First-principles data

At the r²SCAN+rVV10 level, the band of the antisymmetric N-H stretch of NH2 bonded to Si (2 modes per cell) at the reacting site after the step N-H* + HfCl4 → N-HfCl3* + HCl on α-cristobalite SiO2(101) at a coverage of 4.9 NH2 nm⁻² (lateral cell size 1.6 nm²) (remark: such values missed their lab check in r2SCAN+rVV10; one of several forms of this termination; the product may have lower forms) shows an intensity-weighted harmonic frequency ΣI_iω_i/ΣI_i of 3561 1/cm, an anharmonic frequency (Morse estimate) of 3404 1/cm and a harmonic vibrational frequency upon H-to-D isotopic substitution of 2622 1/cm. According to rev-vdW-DF2, the band of the rock of CH3 bonded to three Ru (the lower in wavenumber of 2 such; one mode per cell) at the reacting site after the step InMe3 → InMe2* + Me* on clean Ru(0001) surface (lateral cell size 1.0 nm²) (remark: such values missed their lab check in r2SCAN+rVV10; the product may have lower forms) has a band position (harmonic approximation) of 420 1/cm. At the r²SCAN+rVV10 level, the band of the bend of CH bonded to two C and Ir (mixed with the bend of CH bonded to two C and Pt; the 2nd highest in wavenumber of 6 such; one mode per cell) at the reacting site after the step Pt(MeCp)Me3 → Pt(MeCp)Me2* + Me* on bare Ir(111) (1.0 nm² cell) (remark: such values missed their lab check in r2SCAN+rVV10; other bonds also changed, which the equation doesn't show; the product may have lower forms) shows a band position (harmonic approximation) of 1229 1/cm. At the rev-vdW-DF2 level, the band of the less bonded N-H stretch of hydrogen-bonded NH2 bonded to Hf and Si (one mode per cell) at the reacting site after the step N-H* + HfI4 → N-HfI3* + HI on β-Si3N4(0001) with 6.0 NH2 and 6.0 NH per nm² (1.5 nm² cell) (remark: such values missed their lab check in r2SCAN+rVV10; the product may have lower forms) shows a band position (harmonic approximation) of 3298 1/cm.